First-principles data

We ran rVV10 on GeGa2Te4 (R-3m) (on the lattice of GeSb2Te4) and found that its lowest optical phonon at the zone centre (negative if imaginary) is -77.34 cm⁻¹.
We ran DFT-PBE on ordered In$_{0.5}$Ga$_{0.5}$N (P3m1) and found that its lowest optical phonon at the zone centre (negative if imaginary) is 65.73 cm⁻¹.
When InNaCs$_2$I$_6$ (P4/mmm) is calculated with PET-OMAD-S (machine-learned potential), the lowest optical phonon at the zone centre (negative if imaginary) is -53.73 cm⁻¹.
We ran PET-MAD-S 1.6 (machine-learned potential) on Ga$_2$InSb$_3$As$_2$P$_4$ (P1) and found that its lowest optical phonon at the zone centre (negative if imaginary) is 55.30 cm⁻¹.